isolated O$_2$ molecule on free-standing graphene with a di-vacancy rimmed by 4 substitutional N atoms
functional: r²SCAN+rVV10
remark: the gas bonds to the opening on its way, and may stay there; the molecule splits and forms again on the way; the molecule can also react with the sheet
change in zero-point energy on going from the free gas to the transition state for passing through: 0.016 eV